PET-OMat-S (machine-learned potential) gives Ru4GeSi3 (R3, #146) (at 4 GPa) an orientation-averaged phonon thermal conductivity at 300 K of 6.851 W/(m·K), a lattice thermal conductivity perpendicular to the c axis at 300 K of 6.687 W/(m·K), a lattice contribution to the c-axis thermal conductivity at 300 K of 7.179 W/(m·K) and a Tr(κ_L)/3 at 300 K with zero isotopic mass variance of 6.972 W/(m·K).

PET-OMAD-S (machine-learned potential) predicts that SnInAgHf (Pmmm, #47) has a cell volume per atom of 20.2 Å^3/atom.

PET-OMat-S (machine-learned potential) gives AgKF2 (P63/mmc, #194) (-1.5% biaxial strain in the (11-20) plane) a cell volume per atom of 17.3 Å^3/atom.

vdW-DF2 predicts that Cu2ScSi2 (I4/mmm, #139) has a calculated bandgap energy of 0.00 eV.

DFT-r2SCAN gives YFrSe2 (R-3m, #166) (+1.6% uniaxial strain along [11-20], other dimensions held) a frequency of the lowest Γ-point optical mode (negative values denote imaginary frequencies) of 45.83 1/cm.

DFT-PBEsol gives Al5NbTi2 (Pmmm, #47) a N(E) within ~0.2 eV of E_F of 0.440 states/eV per atom, a VRH shear modulus G of 84.13 GPa, a VRH Young's modulus of 205.8 GPa, a Poisson's ratio (Voigt–Reuss–Hill average) of 0.223, a v_L (polycrystal) of 7.445 km/s and a transverse sound velocity v_t of the polycrystalline aggregate of 4.443 km/s.

DFT-PBEsol gives AuIr5Cr2 (I4/mmm, #139) a cell volume per atom of 13.8 Å^3/atom.

SOGGA predicts that Sc2In2AlN5 (R-3m) has a hole effective mass (harmonic mean over directions) of 0.631 m0.

r2SCANh predicts that CuLaS2 (P3m1, #156) (at 2 GPa) has a calculated bandgap energy of 2.40 eV.

DFT-PBEsol predicts that W2ZrS2Se4 (C2, #5) has a N(E) within ~0.2 eV of E_F of 0.671 states/eV per atom.

DFT-HSE06 predicts that YNbO4 (P2/c) (+1.2% uniaxial strain along [100]) (remark: without LO-TO splitting) has a top zone-centre optical mode of 820 1/cm. In experiments on unstrained YNbO4 (M fergusonite (monoclinic), C2/c), the highest zone-centre phonon is 832 cm⁻¹ (Raman-active modes only, Raman spectroscopy).

DFT-PBEsol gives PbSi9 (Imm2, #44) a Debye temperature from elastic constants of 442.5 K.

PET-OMat-S (machine-learned potential) gives chalcopyrite cadmium germanium phosphide a ΔE_f of -0.11 eV per atom. As measured, it has a formation enthalpy of -97.2 kJ/mol.

DFT (LDA) predicts that Ba2AlNbO6 (barium aluminum niobate) (Fm-3m, #225) (at 6 GPa) has a relative permittivity ε_r (electronic contribution, averaged over directions) of 4.994, an orientationally averaged refractive index in the long-wavelength limit of 2.235 and a Δn (n_e − n_o) of 0.000.

OFR2 predicts that BaRuIrAs2 (I-4m2) has a N(E) within ~0.2 eV of E_F of 0.447 states/eV per atom.

DFT-r2SCAN predicts that Nb2HfO7 (Pa-3, #205) has a frequency of the lowest Γ-point optical mode (negative values denote imaginary frequencies) of 47.06 1/cm, a relative permittivity ε_r (electronic contribution, averaged over directions) of 3.268, an orientationally averaged refractive index in the long-wavelength limit of 1.808 and a Δn (n_e − n_o) of 0.000.